{"formula": "CaBiO2(NO3)", "sg": "Imm2, no. 44", "xc": "HSE06", "computed band gap [eV]": 3.70}
{"formula": "SrZr2Se4", "sg": "Cmcm, no. 63", "xc": "r2SCAN+rVV10", "resistivity times mean free path along worst axis [×10⁻¹⁶ Ω m²]": 100}